Computed values

1. C$_{16}$H$_{13}$BrN$_{2}$O$_{4}$S (P$\bar{1}$, #2): r2SCAN+rVV10 Bader partial charge averaged over C sites 0.36 e, Bader partial charge averaged over H sites 0.11 e, Bader partial charge averaged over O sites -1.19 e, Bader partial charge averaged over N sites -1.31 e, Bader partial charge averaged over S sites 0.33 e, Bader partial charge averaged over Br sites -0.08 e